[r2SCAN+rVV10] (110) AgAl₃Ni₂ surface (#123), d_slab = 6.1 Å: surface energy = 1.68 J/m2
[HSE06] Na2CrF4 (P21/c), (010) surface, 14.0 Å film: mean distance to the nearest neighbour = 2.055 Å, distance between the film's outermost nuclei = 12.97 Å, shortest distance between two atoms = 1.973 Å
[r2SCAN] AlGa₅Mg₆ (#71), neutral V(Ga) center (site 1 of 3), 36-atom supercell: density of states within about 0.4 eV of the Fermi level = 0.333 states/eV per atom
[r2SCAN] As₄CdGePbZn (#82): volume = 26.1 Å³/atom
[r2SCAN] YVGe (P4/nmm), (100) surface, 9.6 Å film (remark: doubtful): surface energy = 1.65 J/m2
[PBEsol] BaBiK, slab cut parallel to the (112̄0) plane, ca. 12 Å thick: work function = 2.67 eV
[r2SCAN+SOC] (101) Ca₂LaZn₃ surface (#123), d_slab = 10.3 Å: work function = 3.03 eV
[r2SCAN] Y3Si, (010) film, about 14 Å thick, with La for the outermost Y: work function = 2.54 eV
[PBEsol+DMFT] B₂Fe₃Zr (#191), N(B) center, 1/12 substitution: largest lasting moment of a d shell in the paramagnet = 0.540 μB, largest instantaneous moment of a d shell = 1.811 μB
[HSE06] BaCoO₆Os (#149): calculated band gap = 1.68 eV
[r2SCAN] (010) Ge₄Ni₂Zr₃ surface (#12), d_slab = 6.0 Å: work function = 4.33 eV
[PET-OMat-S (machine-learned potential)] NV₂Zn (#166) (remark: without LO-TO splitting): top optical phonon = 612 cm-1
[LAK] Heusler Co₂GaMn: density of states within about 0.4 eV of the Fermi level = 0.853 states/eV per atom, spin polarisation near the Fermi level = -51.68 %, largest spin moment on one atom = 3.380 μB; vs experiment: ordered moment = 3 μB (L21, for Mn)
[HSE06] Ge₅Nb₄Pt₅ (#1), neutral V(Ge) center (4-fold site), 28-atom supercell: calculated widest gap near the Fermi level = 0.626 eV, calculated gap between filled and empty levels = 0.000 eV
[r2SCAN+D3(BJ)] As2O3 (C2), sheet, 3 layers: electron affinity = 2.22 eV
[r2SCAN] Cs2WOBr2Cl3 (Fmm2): mean distance from Cl to its nearest neighbour = 2.449 Å
[r2SCAN+SOC] ordered TiVGe₀.₅Si₀.₅ (#99), Zr(V) center, 1/8 substitution (remark: doubtful: it includes the strain energy of another functional's geometry): substitution energy = 0.95 eV
[r2SCAN+SOC] HfZrAsP (P-6m2), neutral Hf-on-Zr antisite, 32-atom cell: density of states within about 0.4 eV of the Fermi level = 0.271 states/eV per atom
[PBEsol] In6AlSb7 (Cm), Sn substituting for In (site 4 of 6), 1 in 18: calculated gap between filled and empty levels = 0.000 eV
[rev-vdW-DF2] Br₂CdFTl (#11), free-standing 2D crystal, 2-layer: electron affinity = 3.65 eV
[r2SCAN+rVV10] (101) Co₃TaTi₂ surface (#123), d_slab = 5.5 Å: surface energy = 2.93 J/m2
[r2SCAN] HfZrS4, sheet: lattice constant a = 6.357 Å, lattice constant b = 7.343 Å, height between the outermost atoms = 2.871 Å
[r2SCAN] Fe₄Mn₃ (#146) (remark: doubtful: the cells may be in different spin or electronic states, so their differences needn't come from the stated change): lattice constant a = 10.58 Å, lattice constant c = 2.427 Å
[PBEsol] V4Cr3 (Cm): volume = 12.1 Å³/atom